We ran r²SCAN on Si-site As in beta-silicon nitride (spin state with total moment 1 μB for defect charge 0 and 0 μB for defect charge -1, metastable form of the defect at charge -1) (remark: one charge is never the lowest (negative U)) and found that its generalized coordinate change ΔQ, charge states 0/-1 is 3.31 amu^½ Å and its maximum displacement of any atom between the q = 0 and q = -1 geometries is 0.61 Å.

We ran r²SCAN on a pair made of O-site F and an O vacancy in baddeleyite-type hafnium oxide (O sites: CN = 3 to Hf, d_avg = 2.08 Å, and CN = 3 to Hf, d_avg = 2.08 Å, M = 1 μB (q = +2), 0 μB (q = +1), metastable at q = +1) (remark: the pair isn't bound at some charges) and found that its generalized coordinate change ΔQ, charge states +2/+1 is 3.34 amu^½ Å and its maximum displacement of any atom between the q = +2 and q = +1 geometries is 0.16 Å.

When a pair made of a substitutional Ge dopant and a H interstitial in diamond cubic silicon (spin state with total moment 1 μB for defect charge 0 and 0 μB for defect charge -1, metastable form of the defect at charge 0) is calculated with r²SCAN (remark: one charge is never the lowest (negative U)), the generalized coordinate change ΔQ, charge states 0/-1 is 1.67 amu^½ Å and the maximum displacement of any atom between the q = 0 and q = -1 geometries is 0.20 Å.

We ran HSE on Ru on Ga's site in wurtzite GaN (space group P63mc) (net spin 0 μB at charge +1 and 1 μB at charge 0) and found that its generalized coordinate change ΔQ, charge states +1/0 is 1.52 amu^½ Å and its maximum displacement of any atom between the q = +1 and q = 0 geometries is 0.14 Å.

When In-site Al in bixbyite indium oxide (space group Ia-3) (6-coordinate In site, mean In–O bond length 2.19 Å, spin-only moments 1 μB (charge +1) and 0 μB (charge 0), charge 0 in a higher-lying local minimum) is calculated with r²SCAN, the generalized coordinate change ΔQ, charge states +1/0 is 2.09 amu^½ Å and the maximum displacement of any atom between the q = +1 and q = 0 geometries is 0.18 Å.

When a pair made of Si-site As and a C vacancy in 4H-silicon carbide (space group P63mc) (C(h) and Si(h) sites, M = 0 μB (q = +1) and 1 μB (q = 0)) is calculated with HISS, the generalized coordinate change ΔQ, charge states +1/0 is 1.98 amu^½ Å and the maximum displacement of any atom between the q = +1 and q = 0 geometries is 0.22 Å.

When Si-site Cu in α-quartz silica (space group P3221) (spin magnetic moments of 4 and 3 μB in charge states +1 and 0, respectively) is calculated with DD-r2SCAN (remark: the same atoms are lower as another defect), the generalized coordinate change ΔQ, charge states +1/0 is 4.19 amu^½ Å and the maximum displacement of any atom between the q = +1 and q = 0 geometries is 0.31 Å.